Simulation summary

diamond cubic silicon, Cr–Ga defect pair (Crᵢ–Ga_{Si}), charge +1, spin 2, about Cs symmetry, nucleus: Cr with 1 Ga at 2.46 Å and 9 Si at 2.52 to 2.82 Å, part of the defect and with the most spin; r²SCAN on HSE06 geometries (remark: transition-metal guests' couplings missed their lab check; the orbital term is left out, and may be large; in a test radical the isotropic part was over 25% off the all-electron value); A_iso(⁵³Cr) 6.92 MHz; chromium-53 anisotropic hyperfine coupling T (A∥ = a_iso + 2T) -2.29 MHz